Computed values

PET-MAD-S 1.6 (machine-learned potential) gives AlSc2Y3N6 (P3m1, no. 156) (P3m1 ordered phase, 14% dissimilar pairs) a configurational energy relative to the ordered P3m1 structure containing 29% unlike pairs of 8.760 meV/atom.